Computed values

According to ωB97M-V//r2SCAN+rVV10, the reaction Ni(DME)* + 2 Cl* → NiCl2(DME)(g) (DME = 1,2-dimethoxyethane) at the added Ni atom (originally bonded to 4 Cl) on NiCl₂(10-14) with a single NiCl₂ unit added (1.44 nm² cell) (remark: not checked against measurements) has a desorption energy of the etch product of 1.82 eV. According to LDA, polar Pca2₁ ZrO₂ with cation-site Y and anion-site Cl fractions of 3.12% and 1.56% respectively (stress-free, one quasi-random Zr31YO63Cl cell, lowest unconstrained path found for polarization reversal in 32 formula units) (remark: not checked against measurements) has a switching barrier of 32.4 meV per formula unit. At the optB88-vdW//rev-vdW-DF2 level, CH₃CH₂CCHCCHCH* dissociation to CH₃CHCCHCCHCH* + H* on the CoSi₂(110) surface exposing both Co and Si (remark: not checked against measurements) shows a reaction energy (each species adsorbed separately) of 0.12 eV. According to PBEsol, the band of the Hf-Cl stretch of Cl bonded to Hf (the lower in wavenumber of 2 such; one mode per cell) at the reacting site before the step O-H* + O-HfCl3* → (O)2HfCl2* + HCl (earlier: HfCl4 binds at O-H and loses Cl as HCl; one surface proton had also moved) on hydroxylated monoclinic HfO₂(001) slab carrying 7.6 bridging OH groups per square nanometer (1.1 nm² cell) has a mean length of the stretching bonds of 2.416 Å. According to LC-ωPBE-D3(BJ)/SMD//B3LYP-D4, Ge–O bond cleavage in Ge(OH)₃-OGe(OH)₃ (a cluster model of GeO₂) by H₃PO₄ in aqueous solution (6 further explicit waters, etchant at 1 mol/L, associative path) (remark: this method missed its lab check; in ωB97M-V/SMD it lies below a neighboring minimum, so is no barrier from that side) has a Gibbs energy of the second transition state relative to the separated reactants (H transfer, 25 °C) of 30.9 kJ/mol. According to r²SCAN, an O atom (bonded to 3 Ga at 1.82 to 1.99 Å) in amorphous Ga2O3 (defect-free, quenched sample 5) (remark: such values missed their lab check; a learned potential made the glass) has a quadrupole coupling C_Q of ¹⁷O of 5.34 MHz and a field-gradient asymmetry η of 0.38. According to G0W0@ωB97X-D3(BJ)//ωB97X-D3(BJ), gaseous RhMe3 (name: trimethylrhodium) (remark: not checked against measurements) has a binding energy of occupied level 7 (counted from the highest, with levels of like energy grouped) of 21.5 eV. According to r2SCAN+rVV10 with PBEsol's Born charges and ε∞, rutile-type TiO₂ with 1 La on the Ti sublattice and 1 Cl on the O sublattice per 16-formula-unit cell (lowest arrangement found, stress-free, space group Cm, the ideal rutile cell's axes a ≤ b, single domain at 0 K and fixed strain) (remark: this method missed its lab check; the rutile cell can't hold a distortion that may lower it; functionals disagree on whether it's polar; the cell is polar, so this may be a frozen ferroelectric's response; its symmetry isn't settled; undoped rutile TiO2 comes out much too soft) has a permittivity between fields of ±1 MV/cm (along b) of 101, a polarization induced by 1 MV/cm (along b, in the stiffer sense) of 8.81 μC/cm², an energy density stored at 1 MV/cm (along b, in the stiffer sense) of 3.58 J/cm³, a polarization induced by 1 MV/cm (along b, in the softer sense) of 8.98 μC/cm² and an energy density stored at 1 MV/cm (along b, in the softer sense) of 3.74 J/cm³. According to r2SCAN on HSE06 geometries, Ga_As–As_Ga in cubic GaAs (charge +1, spin 1/2, about Cs symmetry, nucleus: As with 3 As at 2.47 Å and 1 Ga at 2.52 Å, part of the defect, 2.52 Å from the atom with the most spin) (remark: probably depends on the cell's size; sensitive to the k-mesh; the isotropic part lacks core polarization; in a test radical the isotropic part was over 25% off the all-electron value) has an isotropic ⁷⁵As hyperfine coupling a of -21.2 MHz and an axial ⁷⁵As hyperfine coupling b (A∥ = a + 2b) of 0.47 MHz. According to r2SCAN-D4/SMD//B3LYP-D4, the oxidative attack of aqueous HO₂⁻ on the Si–Ge bond of the SiH₂(GeH₃)–GeH₃ cluster model of SiGe (no further explicit waters, etchant at 1 mol/L, an alternative to the lowest path found, multistep oxidation) (remark: this method missed its lab check; rough, as a constrained structure stands in for a saddle; with so few waters the barrier may be far off; ωB97M-V's barriers for Ge and SiGe are far above those from measured etch rates) has a Gibbs energy barrier at 25 °C (largest rise from the reactants or any minimum reached first) of 28.5 kJ/mol. At the DD-RSH-CAM level, Re_Al in aluminum antimonide AlSb (F-43m) (remark: spin-orbit coupling matters here, and is left out; less sure for a partly filled d or f shell) shows a transition level above valence band (+1/0) of 0.36 eV, a transition level below conduction band (+1/0) of 1.43 eV, a transition level above valence band (0/-1) of 1.40 eV and a transition level below conduction band (0/-1) of 0.40 eV. At the DD-RSH-CAM level, Auᵢ in Al₇BN₈ (Cm) (an ordered alloy) (remark: a lower state may be missing; the carriers may be the host's own; a charge may not be stable; a further charge may be stable; this method missed its lab check) shows a lowest stable charge of -3 e.